DFT results

Crystal	Space group	Case	Method	Result
trigonal ordered Ga0.75Al0.25N	P3m1	uniaxial ε_[0001] = +2%, ε⊥ = 0	PET-OMat-S (machine-learned potential)	energy difference ΔE with respect to the unstrained lattice 5.000 meV atom⁻¹; uniaxial stress (+ tensile, − compressive) 6.963 GPa
monoclinic ordered Zr0.25Ti0.75Si	P21/m	[010] axis strained uniaxially by +1.5%	DFT-r2SCAN	energy difference ΔE with respect to the unstrained lattice 2.121 meV atom⁻¹; uniaxial stress (+ tensile, − compressive) 3.138 GPa
trigonal ordered Hg0.5Zn0.5S0.5Se0.5	P3m1	(11-20)-plane biaxial strain: -0.5%	Stillinger-Weber (force field)	energy difference ΔE with respect to the unstrained lattice 0.391 meV atom⁻¹; mean in-plane normal stress in the tension-positive convention -0.532 GPa
CaPdF6	R-3	-3% biaxial strain in the (0001) plane	DFT-PBEsol	energy difference ΔE with respect to the unstrained lattice 3.304 meV atom⁻¹; mean in-plane normal stress in the tension-positive convention -0.809 GPa
Ag2NiSn	Pm	+1.2% biaxial strain in the (001) plane	SevenNet-0 (machine-learned potential)	energy difference ΔE with respect to the unstrained lattice 1.029 meV atom⁻¹; mean in-plane normal stress in the tension-positive convention 0.757 GPa
fluorite-type NiSi2	-	(110)-plane biaxial strain: -1.6%	GFN1-xTB (tight binding)	energy difference ΔE with respect to the unstrained lattice 1.925 meV atom⁻¹; mean in-plane normal stress in the tension-positive convention -1.054 GPa
full-Heusler AlFe2Nb	-	+1.5% biaxial strain in (001), no Poisson relaxation	DFT-PBEsol	energy difference ΔE with respect to the unstrained lattice 8.647 meV atom⁻¹; mean in-plane normal stress in the tension-positive convention 7.683 GPa
trigonal ordered CrW0.5Mo0.5N2	P3m1	-3% biaxial strain in (0001), no Poisson relaxation	SevenNet-l3i5 (machine-learned potential)	energy difference ΔE with respect to the unstrained lattice 43.84 meV atom⁻¹; mean in-plane normal stress in the tension-positive convention -26.47 GPa